{"formula": "SiO₂ (amorphous, Si-CH₃ coverage 4.1 nm⁻²)", "case": "surface C atom (bonded to 3 H; 1.0 Å below the adsorbate-free surface's top heavy atom) beside reacted OH (bonded to the surface, from which CH3 came loose), at a coverage of 0.69/nm²", "xc": "HSE06 ΔSCF on r2SCAN+rVV10 geometries", "remark": "its lab check passed, but had no case like this; one small patch, and a learned potential made the glass; other products may be lower; less sure, as electrons probably drifted into a level that the hole pulls down; about the mean of a spin-split line", "C 1s BE (vs. E_vac of the adsorbate-free surface, one-point calibration to experiment) [eV]": 290.52}
{"formula": "bare monoclinic HfO2(-111)", "case": "C atom (bonded to 3 H and C; 2.3 Å above the adsorbate-free surface's top heavy atom) of intact adsorbed AlEt3, coverage 0.76 per nm²", "xc": "r2SCAN ΔSCF on r2SCAN+rVV10 geometries", "remark": "its lab check passed, but had no case like this", "C 1s BE (vs. E_vac of the adsorbate-free surface, one-point calibration to experiment) [eV]": 289.31}
{"formula": "p(2×2) asymmetric-dimer reconstruction of clean Si(100)", "case": "C atom (in C2F3O2; bonded to 3 F and C) of reacted CF3COOH (split into C2F3O2 (on Si) and H (on Si)), at a coverage of 0.85/nm²", "xc": "PBEsol ΔSCF on r2SCAN+rVV10 geometries", "remark": "other products may be lower; less sure, as electrons probably drifted into a level that the hole pulls down", "C 1s BE (vs. E_vac of the adsorbate-free surface, one-point calibration to experiment) [eV]": 296.34}
{"formula": "p(2×2)-O/Ir(111) (0.25 ML, fcc hollow)", "case": "C atom (bonded to 3 C and Ir) of intact adsorbed (1,3-cyclohexadiene)(methylcyclopentadienyl)iridium, at a coverage of 0.98/nm²", "xc": "r2SCAN ΔSCF on r2SCAN+rVV10 geometries", "remark": "its lab check passed, but had no case like this", "carbon 1s electron binding energy below the Fermi level after calibration against a single experimental peak [eV]": 285.31}
{"formula": "bare Ru(0001)", "case": "C atom (bonded to 2 H and 2 C; one of 2 alike) of intact adsorbed Ru(EtCp)2, coverage 0.99 per nm²", "xc": "r2SCAN ΔSCF on r2SCAN+rVV10 geometries", "remark": "its lab check passed, but had no case like this; at best metastable, as a reacted form is lower", "carbon 1s electron binding energy below the Fermi level after calibration against a single experimental peak [eV]": 285.10}
{"formula": "bare (110)-oriented molybdenum surface", "case": "C atom (bonded to 2 H and 2 C; one of 2 alike) of intact adsorbed 3-hexyne, at a coverage of 0.89/nm²", "xc": "RPBE ΔSCF on r2SCAN+rVV10 geometries", "remark": "its lab check passed, but had no case like this", "carbon 1s electron binding energy below the Fermi level after calibration against a single experimental peak [eV]": 284.88}
{"formula": "gaseous tetrakis(ethylmethylamido)hafnium (Hf(NEtMe)4)", "case": "C atom (bonded to 3 H and N; one of 4 alike), isolated molecular species", "xc": "r2SCAN ΔSCF on r2SCAN+rVV10 geometries", "remark": "its lab check passed, but lacked some of these elements", "C 1s CEBE (vs. vacuum, calibrated to one measured line) [eV]": 290.74, "shift in C 1s core ionisation energy relative to carbon attached to 4 H in CH₄ gas [eV]": -0.11, "initial-state part of BE(C 1s) − BE(1s of C bonded to 4 H in CH₄ gas) [eV]": 0.94, "final-state component ΔE_final of the C 1s shift from C bonded to 4 H in CH₄ gas [eV]": -1.05}
{"formula": "bare RuAl(110)", "case": "C atom (bonded to 3 H and N; C-N 1.44 Å; one of 2 alike) of intact adsorbed Ti(NMe2)4, coverage 1.00 per nm²", "xc": "PBEsol ΔSCF on r2SCAN+rVV10 geometries", "remark": "its lab check passed, but had no case like this", "carbon 1s electron binding energy below the Fermi level after calibration against a single experimental peak [eV]": 285.40}
{"formula": "clean (0001)-oriented α-Al₂O₃ surface", "case": "C atom (in C6H16NSi; bonded to 3 H and C; one of 4 alike) of reacted SiH3(NiPr2) (split into C6H16NSi (on Al and O) and H (on Al)), at a coverage of 0.73/nm²", "xc": "HSE06 ΔSCF on r2SCAN+rVV10 geometries", "remark": "its lab check passed, but had no case like this; other products may be lower", "C 1s BE (vs. E_vac of the adsorbate-free surface, one-point calibration to experiment) [eV]": 289.99}
{"formula": "amorphous InGaZnO4 with 6.9 OH per nm²", "case": "C atom (in C2H6Al; bonded to 3 H and Al; one of 2 alike) of reacted AlMe3 (split into C2H6Al (on O) and CH3 (on Ga)), coverage 0.86 per nm²", "xc": "HSE06 ΔSCF on r2SCAN+rVV10 geometries", "remark": "its lab check passed, but had no case like this; one small patch, and a learned potential made the glass; the surface is metastable, as it has a lower form; other products may be lower", "C 1s BE (vs. E_vac of the adsorbate-free surface, one-point calibration to experiment) [eV]": 288.27}
{"formula": "gaseous 1-dimethylamino-2-methyl-2-propanol (Hdmamp)", "case": "C atom (bonded to O and 3 C), isolated molecular species", "xc": "PBEsol ΔSCF on r2SCAN+rVV10 geometries", "C 1s CEBE (vs. vacuum, calibrated to one measured line) [eV]": 291.89, "shift in C 1s core ionisation energy relative to carbon attached to 4 H in CH₄ gas [eV]": 1.05}
{"formula": "bare (111)-oriented copper surface", "case": "C atom (bonded to O and Co, and to Cu of the surface; one of 2 alike) of intact adsorbed CoCp(CO)2, at a coverage of 1.14/nm²", "xc": "PBEsol ΔSCF on r2SCAN+rVV10 geometries", "remark": "its lab check passed, but had no case like this", "carbon 1s electron binding energy below the Fermi level after calibration against a single experimental peak [eV]": 286.06}
{"formula": "clean (100) surface of MgO", "case": "C atom (bonded to H and 2 C) of intact adsorbed acetylacetone (enol), at a coverage of 0.71/nm²", "xc": "HSE06 ΔSCF on r2SCAN+rVV10 geometries", "remark": "at best metastable, as a reacted form is lower; less sure, as electrons probably drifted into a level that the hole pulls down", "C 1s BE (vs. E_vac of the adsorbate-free surface, one-point calibration to experiment) [eV]": 290.04}